* Ga3PAs2 (space group P63mc), (10-10) surface, 10.2 Å film: GGA-PBE ionization potential 4.92 eV
* monoclinic Sc2InAl2N5(110) surface (space group #12), 8.8 Å film: GGA-PBE specific surface energy 1.86 J m-2